Simulation summary

r2SCAN molecular dynamics predicts that the recoil ejection of AlCl(OH2) from the surface of rearranged form of amorphous Al2O3 with OH, then modified (added HCl: 3.6 per nm²) (kick along the outward normal to the group AlCl(OH2) as a whole, which has 3 Al-O bonds to the surface and whose Al lies 1.47 Å below the highest atom, 1.11 nm² cell at 0 K, one trajectory after a recoil of 10.38 eV, the departing fragment being the kicked atoms with any ligands that hung on them, less any that have broken away) (remark: may be off, as the trajectory didn't conserve energy well; a learned potential made the glass) has a kinetic energy of the departing fragment along the normal (at 10.3 fs) of 9.25 eV, a kinetic energy of the departing fragment along the normal (at 22.3 fs) of 6.97 eV, a kinetic energy of the departing fragment along the normal (at 35.8 fs) of 4.71 eV, a kinetic energy of the departing fragment along the normal (at 52.3 fs) of 3.14 eV, a kinetic energy of the departing fragment along the normal (at 71.8 fs) of 1.91 eV and a kinetic energy of the departing fragment along the normal (at 100.3 fs) of 0.91 eV.
r2SCAN molecular dynamics predicts that the recoil ejection of Hf from the surface of bare monoclinic HfO$_2$($\bar{1}$11) slab (kick 25° from the outward normal at a random open azimuth to the Hf atom, which has 6 Hf-O bonds to the surface and lies 0.91 Å below the highest atom, 1.31 nm² cell at 0 K, one trajectory after a recoil of 28.91 eV, the departing fragment being the kicked atoms with any ligands that hung on them, less any that have broken away) (remark: may be off, as the trajectory didn't conserve energy well) has a kinetic energy of the departing fragment along the normal (at 94.41 fs) of 4.35 eV, a kinetic energy of the departing fragment along the normal (at 120 fs) of 2.99 eV, a kinetic energy of the departing fragment along the normal (at 152.74 fs) of 2.01 eV, a kinetic energy of the departing fragment along the normal (at 186.73 fs) of 2.03 eV, a kinetic energy of the departing fragment along the normal (at 218.57 fs) of 1.77 eV and a kinetic energy of the departing fragment along the normal (at 260.73 fs) of 0.84 eV.
r2SCAN molecular dynamics gives the recoil ejection of AlCl2 from the surface of initially clean Al(111) with 10.9 Cl atoms added per nm² (single-trajectory MD, 3.154 eV recoil of the whole AlCl2 group along the outward surface normal, 2 Al-Cl bonds to the surface, Al 1.96 Å below the highest atom, 0.83 nm² cell, 0 K, departing fragment including ligands taken along by the kicked atoms and excluding any that broke off) a kinetic energy of the departing fragment along the normal (at 666.4 fs) of 0.03 eV.
r2SCAN molecular dynamics predicts that the recoil ejection of Cl from the surface of Si0.5Ge0.5(100)-(2×1), with one H on each dimer atom, then modified (added HCl: 4.9 per nm²) (kick along the outward normal to the Cl atom, which has 1 Cl-Si bond to the surface and is outermost, 1.22 nm² cell at 0 K, one trajectory after a recoil of 4.294 eV, the departing fragment being the kicked atoms with any ligands that hung on them, less any that have broken away) has a kinetic energy of the departing fragment along the normal (at 10.64 fs) of 3.69 eV, a kinetic energy of the departing fragment along the normal (at 23.37 fs) of 2.48 eV, a kinetic energy of the departing fragment along the normal (at 38.77 fs) of 1.23 eV, a kinetic energy of the departing fragment along the normal (at 80.57 fs) of 0.05 eV and a kinetic energy of the departing fragment along the normal (at 131.17 fs) of 0.02 eV.
r2SCAN molecular dynamics gives the recoil ejection of Cu from the surface of initially bare Cu(110), then modified (added Cl: 11.2 per nm²) (kick along the outward normal to the Cu atom, which has 3 Cu-Cu and 3 Cu-Cl bonds to the surface and lies 0.84 Å below the highest atom, 0.72 nm² cell at 0 K, one trajectory after a recoil of 4.862 eV, the departing fragment being the kicked atoms with any ligands that hung on them, less any that have broken away) a kinetic energy of the departing fragment along the normal (at 14.69 fs) of 4.54 eV, a kinetic energy of the departing fragment along the normal (at 27.08 fs) of 3.99 eV, a kinetic energy of the departing fragment along the normal (at 43.12 fs) of 3.19 eV, a kinetic energy of the departing fragment along the normal (at 61.64 fs) of 2.20 eV, a kinetic energy of the departing fragment along the normal (at 80.74 fs) of 1.31 eV and a kinetic energy of the departing fragment along the normal (at 116.18 fs) of 0.30 eV.
r2SCAN molecular dynamics predicts that the recoil ejection of GaCl from the surface of initially bare amorphous InGaZnO4, then modified (added HCl: 7.7 per nm²) (kick along the outward normal to the group GaCl as a whole with ligands that it shared with its neighbours, which has 3 Ga-O, 1 Ga-Cl and 1 Cl-Zn bonds to the surface and whose Ga lies 4.11 Å below the highest atom, 1.16 nm² cell at 0 K, one trajectory after a recoil of 12.54 eV, the departing fragment being the kicked atoms with any ligands that hung on them, less any that have broken away) (remark: may be off, as the trajectory didn't conserve energy well; a learned potential made the glass) has a kinetic energy of the departing fragment along the normal (at 111.8 fs) of 1.99 eV, a kinetic energy of the departing fragment along the normal (at 137.9 fs) of 1.70 eV, a kinetic energy of the departing fragment along the normal (at 172.87 fs) of 0.80 eV, a kinetic energy of the departing fragment along the normal (at 219.51 fs) of 0.46 eV, a kinetic energy of the departing fragment along the normal (at 272.73 fs) of 0.33 eV and a kinetic energy of the departing fragment along the normal (at 328.76 fs) of 0.38 eV.
r2SCAN molecular dynamics predicts that the recoil ejection of SO from the surface of O-dosed single-layer MoS$_2$, 8.6 O per nm² (single trajectory, 3.075 eV kick to the whole SO group along the outward normal (2 S-O surface bonds, S 3.25 Å below the topmost atom), 1.40 nm² cell at 0 K, fragment taken as the kicked atoms with the ligands they carried, less any lost on the way) (remark: may be off, as the trajectory didn't conserve energy well) has a kinetic energy of the departing fragment along the normal (at 15.52 fs) of 2.50 eV, a kinetic energy of the departing fragment along the normal (at 33.97 fs) of 1.76 eV, a kinetic energy of the departing fragment along the normal (at 53.7 fs) of 1.60 eV, a kinetic energy of the departing fragment along the normal (at 74.37 fs) of 1.38 eV, a kinetic energy of the departing fragment along the normal (at 95.37 fs) of 1.23 eV and a kinetic energy of the departing fragment along the normal (at 119.37 fs) of 0.95 eV.
r2SCAN molecular dynamics predicts that the recoil ejection of ZnCl from the surface of hexagonal (wurtzite) ZnO(10$\bar{1}$0), starting from the bare surface, with 2 Cl in place of O at 4.5 per nm² (ZnCl (bridging ligands included) given a 9.182 eV kick normal to and out of the surface, 1 Zn-O, 2 Zn-Cl and 1 Cl-Zn bonds to the surface, Zn lying 1.23 Å below the top atom, 1.34 nm² lateral cell, 0 K, one MD run, desorbing fragment = kicked atoms with retained ligands, minus any that broke loose) (remark: may be off, as the trajectory didn't conserve energy well) has a kinetic energy of the departing fragment along the normal (at 108.59 fs) of 2.31 eV, a kinetic energy of the departing fragment along the normal (at 135.1 fs) of 1.04 eV, a kinetic energy of the departing fragment along the normal (at 186.58 fs) of 0.36 eV, a kinetic energy of the departing fragment along the normal (at 240.42 fs) of 0.46 eV and a kinetic energy of the departing fragment along the normal (at 303.41 fs) of 0.13 eV.
r2SCAN molecular dynamics gives the recoil ejection of SiCl2 from the surface of non-crystalline SiO$_2$ with OH, rearranged, then with added HCl at an areal density of 4.1 nm⁻² (single trajectory, 24.4 eV kick to the whole SiCl$_2$ group along the outward normal (2 Si-O surface bonds, Si 2.29 Å below the topmost atom), 1.45 nm² cell at 0 K, fragment taken as the kicked atoms with the ligands they carried, less any lost on the way) (remark: a learned potential made the glass) a kinetic energy of the departing fragment along the normal (at 76.45 fs) of 5.36 eV, a kinetic energy of the departing fragment along the normal (at 91.45 fs) of 4.80 eV and a kinetic energy of the departing fragment along the normal (at 107.95 fs) of 4.79 eV.